Relaxed structures from a DFT study of these cases:
- solid Dy(C10H10F7O2)3(bipy) (C10H10F7O2 has SMILES CC(C)(C)C(=O)C=C([O-])C(F)(F)C(F)(F)C(F)(F)F); molecular crystal
- gaseous Dy(C10H10F7O2)3(bipy) (C10H10F7O2 has SMILES CC(C)(C)C(=O)C=C([O-])C(F)(F)C(F)(F)C(F)(F)F)

They can include metastable forms, forms that only their symmetry keeps from distorting, and reference structures, such as a clean host or a free molecule. Many lattices were held, and may come from another functional.

The crystal (DyC40H38N2O6F21), relaxed in rev-vdW-DF2 with the lattice free:
{"group": "P2_1/c", "cell": {"a": 13.593, "b": 20.413, "c": 17.636, "beta": 109.91}, "sites": [["C", "4e", 0.0019, 0.0932, 0.5313], ["C", "4e", 0.0052, 0.0331, 0.2975], ["C", "4e", 0.0054, 0.0763, 0.3584], ["C", "4e", 0.0396, 0.6952, 0.0555], ["C", "4e", 0.0444, 0.2139, 0.7534], ["C", "4e", 0.0769, 0.6258, 0.044], ["C", "4e", 0.0841, 0.5831, 0.1173], ["C", "4e", 0.1055, 0.025, 0.2765], ["C", "4e", 0.1385, 0.2098, 0.1896], ["C", "4e", 0.1387, 0.1274, 0.9842], ["C", "4e", 0.1418, 0.548, 0.7816], ["C", "4e", 0.1504, 0.0068, 0.0135], ["C", "4e", 0.1513, 0.2326, 0.7477], ["C", "4e", 0.1582, 0.6836, 0.3746], ["C", "4e", 0.1735, 0.6196, 0.3539], ["C", "4e", 0.1847, 0.6296, 0.0343], ["C", "4e", 0.198, 0.1714, 0.7227], ["C", "4e", 0.2145, 0.0688, 0.0137], ["C", "4e", 0.2214, 0.7328, 0.3613], ["C", "4e", 0.2262, 0.2479, 0.332], ["C", "4e", 0.2389, 0.1736, 0.6584], ["C", "4e", 0.259, 0.5587, 0.7922], ["C", "4e", 0.2723, 0.0611, 0.9531], ["C", "4e", 0.2793, 0.118, 0.634], ["C", "4e", 0.2897, 0.0822, 0.0996], ["C", "4e", 0.2975, 0.7163, 0.3284], ["C", "4e", 0.3083, 0.6508, 0.3087], ["C", "4e", 0.3147, 0.1248, 0.5595], ["C", "4e", 0.3371, 0.6928, 0.6032], ["C", "4e", 0.3682, 0.0949, 0.9653], ["C", "4e", 0.3875, 0.6296, 0.2732], ["C", "4e", 0.4267, 0.0857, 0.9152], ["C", "4e", 0.4311, 0.1459, 0.5819], ["C", "4e", 0.4353, 0.6474, 0.6289], ["C", "4e", 0.4559, 0.544, 0.2202], ["C", "4e", 0.4592, 0.6734, 0.2597], ["C", "4e", 0.4626, 0.6155, 0.5582], ["C", "4e", 0.4709, 0.1509, 0.2765], ["C", "4e", 0.4724, 0.085, 0.2969], ["C", "4e", 0.4816, 0.1387, 0.5152], ["Dy", "4e", 0.2464, 0.0108, 0.7669], ["F", "4e", 0.0847, 0.5807, 0.7134], ["F", "4e", 0.0868, 0.0459, 0.1981], ["F", "4e", 0.1261, 0.577, 0.8468], ["F", "4e", 0.1879, 0.062, 0.3251], ["F", "4e", 0.2528, 0.6612, 0.5527], ["F", "4e", 0.2549, 0.1708, 0.5057], ["F", "4e", 0.276, 0.6237, 0.786], ["F", "4e", 0.2837, 0.5266, 0.734], ["F", "4e", 0.3021, 0.0661, 0.5192], ["F", "4e", 0.3143, 0.7105, 0.6697], ["F", "4e", 0.323, 0.538, 0.8652], ["F", "4e", 0.3538, 0.748, 0.5671], ["F", "4e", 0.3898, 0.5669, 0.5257], ["F", "4e", 0.4175, 0.6001, 0.6772], ["F", "4e", 0.4211, 0.6653, 0.9583], ["F", "4e", 0.424, 0.1709, 0.4474], ["F", "4e", 0.4392, 0.2107, 0.6043], ["F", "4e", 0.4477, 0.6627, 0.4992], ["F", "4e", 0.4815, 0.1853, 0.826], ["F", "4e", 0.4899, 0.0753, 0.4969], ["F", "4e", 0.4907, 0.1099, 0.6469], ["H", "4e", 0.0107, 0.2438, 0.2749], ["H", "4e", 0.0109, 0.699, 0.8059], ["H", "4e", 0.0113, 0.1235, 0.5851], ["H", "4e", 0.026, 0.5445, 0.9583], ["H", "4e", 0.0384, 0.7262, 0.0038], ["H", "4e", 0.0399, 0.1954, 0.4414], ["H", "4e", 0.0525, 0.1726, 0.7951], ["H", "4e", 0.0773, 0.1024, 0.3909], ["H", "4e", 0.0795, 0.0875, 0.5254], ["H", "4e", 0.085, 0.1189, 0.9223], ["H", "4e", 0.0898, 0.223, 0.1275], ["H", "4e", 0.0918, 0.133, 0.024], ["H", "4e", 0.0929, 0.5023, 0.4533], ["H", "4e", 0.0929, 0.7183, 0.1108], ["H", "4e", 0.0979, 0.6942, 0.4009], ["H", "4e", 0.1002, 0.1688, 0.209], ["H", "4e", 0.1081, 0.0129, 0.0564], ["H", "4e", 0.1269, 0.579, 0.3639], ["H", "4e", 0.1797, 0.6607, 0.9821], ["H", "4e", 0.1814, 0.1735, 0.9855], ["H", "4e", 0.1965, 0.2038, 0.3533], ["H", "4e", 0.2014, 0.5365, 0.5318], ["H", "4e", 0.2122, 0.7162, 0.8766], ["H", "4e", 0.2129, 0.5808, 0.0248], ["H", "4e", 0.2142, 0.1917, 0.1882], ["H", "4e", 0.234, 0.2121, 0.8755], ["H", "4e", 0.2342, 0.2186, 0.6244], ["H", "4e", 0.2433, 0.651, 0.0882], ["H", "4e", 0.2456, 0.0821, 0.1417], ["H", "4e", 0.3048, 0.2368, 0.3306], ["H", "4e", 0.3283, 0.1303, 0.1047], ["H", "4e", 0.3479, 0.7458, 0.8184], ["H", "4e", 0.3509, 0.0443, 0.1194], ["H", "4e", 0.4014, 0.1253, 0.0187], ["H", "4e", 0.4157, 0.1848, 0.2883], ["H", "4e", 0.4189, 0.0652, 0.3253], ["H", "4e", 0.4521, 0.0082, 0.7061], ["H", "4e", 0.4606, 0.7247, 0.2767], ["N", "4e", 0.246, 0.6034, 0.3212], ["N", "4e", 0.3868, 0.5655, 0.2537], ["O", "4e", 0.0689, 0.003, 0.7463], ["O", "4e", 0.1693, 0.5536, 0.1525], ["O", "4e", 0.1979, 0.1196, 0.7623], ["O", "4e", 0.2305, 0.0249, 0.8923], ["O", "4e", 0.2909, 0.0609, 0.6643], ["O", "4e", 0.4043, 0.0526, 0.8501]]}

A free molecule (40 C, 1 Dy, 21 F, 38 H, 2 N and 6 O atoms), relaxed in rev-vdW-DF2:
108
pbc="F F F"
H -5.483 -3.711 -1.743
H -0.085 -3.01 -6.13
H -5.078 -2.884 0.607
H 1.916 -1.788 -5.197
H -3.682 -3.456 -3.432
H -2.064 -3.357 -4.674
H 2.571 -2.887 2.729
H -4.478 1.921 -0.594
H 2.853 3.319 0.134
H -2.869 -1.81 1.123
H 1.802 -0.951 -2.839
H 1.496 -4.394 3.969
H -0.041 -4.889 3.217
H 0.031 -4.552 4.966
H -2.011 -3.234 3.12
H -1.79 -1.552 3.662
H -1.815 -2.881 4.858
H 0.377 -2.143 5.791
H 0.469 -0.802 4.617
H 1.816 -1.962 4.755
H -1.452 1.813 -4.099
H -2.219 0.225 -4.294
H -2.854 1.63 -5.196
H -4.534 -0.225 -3.292
H -5.143 1.13 -4.282
H -5.451 1.098 -2.527
H -2.733 3.715 -2.906
H -4.382 3.43 -2.292
H -4.081 3.464 -4.047
H 4.087 0.915 2.51
H 2.633 0.111 3.161
H 3.54 1.28 4.17
H 1.443 2.614 4.58
H 0.488 1.478 3.577
H 0.462 3.22 3.217
H 4.05 3.399 1.994
H 3.451 3.756 3.626
H 2.552 4.351 2.212
F 6.543 -2.841 -0.696
F 6.632 -0.748 -1.362
F 6.622 -1.21 0.779
F -4.837 1.886 4.674
F -3.177 3.243 5.162
F -4.67 3.841 3.676
F 5.507 2.172 -4.561
F 4.677 4.121 -3.986
F 3.524 2.77 -5.283
F 3.837 -3.762 -0.301
F 4.567 -2.783 1.552
F -4.252 0.142 2.47
F -5.001 2.065 1.656
F 1.492 2.755 -3.437
F 2.679 4.079 -2.108
F 4.19 -1.61 -1.756
F 4.226 -0.254 0.01
F -2.368 3.144 2.463
F -2.217 1.295 3.695
F 3.516 0.837 -3.306
F 4.682 2.187 -1.978
O 1.739 -1.708 -0.275
O -1.88 0.535 0.969
O 1.137 0.99 -1.511
O -0.348 -1.828 1.548
O -1.637 0.66 -1.769
O 1 0.789 1.234
C -4.535 -3.245 -1.467
C -0.086 -2.629 -5.108
C -4.318 -2.79 -0.169
C 1.02 -1.955 -4.598
C -3.525 -3.1 -2.414
C -1.198 -2.818 -4.292
C 1.881 -2.47 1.998
C -3.505 1.439 -0.551
C 2.21 2.447 0.066
C -3.095 -2.189 0.124
C 0.966 -1.487 -3.286
C -2.318 -2.492 -2.045
C -1.182 -2.318 -2.984
C 2.365 -2.196 0.724
C -2.992 1.096 0.693
C 1.857 1.991 -1.201
C 0.509 -2.318 2.343
C -2.777 1.209 -1.754
C 1.795 1.782 1.249
N -2.124 -2.034 -0.788
N -0.107 -1.657 -2.502
C 0.408 -4.235 3.981
C -1.487 -2.593 3.847
C 0.721 -1.861 4.783
C -2.418 1.306 -4.238
C -4.709 0.864 -3.304
C -3.664 3.151 -3.076
C 3.198 1.054 3.147
C 1.101 2.389 3.557
C 3.138 3.503 2.601
C 6.125 -1.582 -0.421
C -3.971 2.792 4.159
C 4.367 2.828 -4.227
C 3.823 -2.577 0.407
C -3.852 1.358 1.944
C 2.418 2.761 -2.423
C 4.567 -1.502 -0.449
C -3.083 2.134 3.057
C 3.74 2.148 -2.972
C 0.032 -2.762 3.735
C -3.389 1.634 -3.098
C 2.316 2.21 2.629
Dy -0.2 -0.439 -0.29

A free molecule (40 C, 1 Dy, 21 F, 38 H, 2 N and 6 O atoms), relaxed in rev-vdW-DF2:
108
pbc="F F F"
H -3.695 -5.583 0.248
H -2.137 -2.177 6.141
H -3.12 -4.372 -1.891
H -0.759 -0.084 5.848
H -3.13 -4.522 2.418
H -2.861 -3.427 4.123
H -3.893 3.132 -0.561
H 1.895 -4.033 -1.478
H 3.215 3.143 0.391
H -1.985 -2.139 -1.721
H -0.185 0.646 3.522
H -5.207 2.744 -2.322
H -4.698 2.707 -4.023
H -3.742 3.629 -2.841
H -5.186 0.182 -2.207
H -3.756 -0.714 -2.794
H -4.783 0.186 -3.946
H -2.716 1.377 -4.784
H -1.672 0.546 -3.588
H -1.694 2.326 -3.673
H 2.138 -2.916 3.018
H 0.544 -3.693 2.949
H 1.985 -4.665 3.358
H -0.035 -5.291 1.035
H 1.361 -6.275 1.552
H 1.215 -5.761 -0.147
H 3.927 -3.504 1.247
H 3.55 -4.671 -0.046
H 3.702 -5.229 1.638
H 0.078 4.935 -0.723
H -0.681 3.732 -1.799
H 0.148 5.16 -2.493
H 1.581 3.694 -3.932
H 0.8 2.221 -3.278
H 2.574 2.393 -3.223
H 2.624 5.116 -0.601
H 2.659 5.351 -2.363
H 3.649 4.071 -1.629
F -0.273 5.388 3.277
F -0.749 3.313 3.808
F -0.05 3.808 1.778
F 3.847 0 -4.404
F 3.068 -0.294 -2.374
F 4.031 -1.964 -3.432
F 5.531 -1.298 1.779
F 5.509 0.706 0.878
F 3.816 -0.662 0.57
F -3.375 2.555 3.165
F -4.376 3.803 1.631
F -0.177 -2.461 -3.998
F 1.702 -3.603 -3.717
F 4.154 2.644 2.432
F 2.591 1.832 3.779
F -2.207 5.303 1.255
F -2.888 5.185 3.367
F 1.091 -0.169 -4.281
F 2.099 -1.738 -5.471
F 3.249 -0.683 3.233
F 5.052 0.523 3.676
O -1.695 1.535 1.362
O 0.315 -1.101 -1.627
O 1.279 0.739 1.642
O -2.106 0.389 -1.119
O 0.87 -1.992 0.932
O 0.471 1.699 -0.802
C -3.209 -4.606 0.269
C -1.856 -1.824 5.147
C -2.893 -3.942 -0.914
C -1.097 -0.667 4.991
C -2.893 -4.009 1.486
C -2.257 -2.527 4.015
C -3.16 2.359 -0.353
C 1.424 -3.153 -1.049
C 2.375 2.457 0.369
C -2.26 -2.704 -0.828
C -0.777 -0.253 3.699
C -2.259 -2.759 1.496
C -1.885 -2.058 2.749
C -2.61 2.304 0.926
C 0.929 -2.184 -1.91
C 2.209 1.59 1.441
C -2.864 1.386 -1.344
C 1.344 -3.021 0.369
C 1.431 2.523 -0.693
N -1.945 -2.129 0.342
N -1.159 -0.929 2.607
C -4.329 2.708 -2.985
C -4.355 0.197 -2.931
C -2.316 1.42 -3.759
C 1.614 -3.838 2.732
C 1.048 -5.449 0.894
C 3.344 -4.404 1.001
C 0.178 4.41 -1.687
C 1.62 2.937 -3.133
C 2.679 4.59 -1.567
C -0.806 4.229 2.816
C 3.229 -0.881 -3.583
C 4.742 -0.242 1.464
C -3.163 3.263 2.003
C 1.083 -2.409 -3.426
C 3.243 1.624 2.58
C -2.273 4.492 2.36
C 1.858 -1.292 -4.196
C 4.062 0.304 2.755
C -3.481 1.454 -2.748
C 1.84 -4.175 1.254
C 1.505 3.625 -1.759
Dy -0.401 -0.11 0.333
